DFT results

SnCdSeO$_6$ in P312 was studied in DFT (LDA), where its lowest optical phonon at the zone centre (negative if imaginary) equals 102.5 cm⁻¹, its mean electronic relative permittivity equals 4.514, its long-wavelength refractive index (mean over directions) equals 2.125 and its birefringence (extraordinary less ordinary index) equals -0.145.